Q: What does r2SCAN give for CrMn2AlB4 (Pmmm)?
A: The largest atomic moment is 2.51 μB, the magnetisation is 0.00 T and the size of the spin polarisation at Fermi level is 0.00 %.

Q: What does r2SCAN+rVV10 give for Sc4GeSe3 (I4/mmm)?
A: The shear modulus is 58 GPa and the Young's modulus is 142 GPa.

Task: estimate the r2SCAN+U+rVV10 result for the (132) surface of MnFe3O5 (Cmcm).
Answer: surface energy 1.31 J/m²

Q: What does r2SCAN0 give for MnHf7O16 (P1)?
A: The calculated band gap is 4.31 eV.

Task: estimate the r2SCAN result for the (10-12) surface plane of Ti3GeN2 (P6_3/mmc).
Answer: surface energy 1.77 J/m²

Q: What does r2SCAN+rVV10 give for HgZn2Se3 (Cc)?
A: The formation energy is -0.62 eV per atom.

Task: estimate the r2SCAN+rVV10 result for KPt2Te3 (R-3m).
Answer: shear modulus 16 GPa and Young's modulus 40 GPa

Task: estimate the r2SCAN+rVV10 result for NiCu2 (P-3m1).
Answer: formation energy 0.02 eV per atom